DFT results

r2SCAN+rVV10 run on marcasite-type MnSb2 [Pnnm] finished: formation energy = -0.12 eV/atom
DFT (r2SCAN) run on Co₄NiY [#191] finished: volume = 13.7 Å³/atom
DFT (r2SCAN) run on Ba₃GeO₅ [#140] finished: density = 6.02 g/cm³, energy above competing phases = -9 meV/atom, cohesive energy = 5.42 eV/atom [observed: Ba3GeO5 (tetragonal): density 5.79 g/cm³]
hybrid DFT (HSE06) run on Be₂CsKO₃ [#12] finished: theoretical band gap = 3.76 eV
DFT (r2SCAN) run on lanthanum nickel carbide [#38] finished: bulk modulus = 141 GPa
r2SCAN+rVV10 run on AgMnP₂S₆ [#5] finished: magnetic moment = 0.00 μB/atom
DFT (r2SCAN) run on CsFeO₂ [#62] finished: theoretical least direct gap = 2.88 eV
DFT (r2SCAN) run on LiNiAl2 [Cmcm] finished: formation energy = -0.31 eV/atom
DFT (r2SCAN) run on In2GaF5 [P4/mmm] finished: theoretical least direct gap = 3.41 eV
hybrid DFT (HSE06) run on ClF₂Na [#12] finished: theoretical least direct gap = 4.54 eV
DFT (r2SCAN) run on SnTi₃ [#221] finished: volume = 18.4 Å³/atom
DFT (r2SCAN) run on CsLaZnTe3 [Cmcm] finished: theoretical band gap = 1.99 eV [observed: band gap 2.12 eV (orthorhombic, approximate)]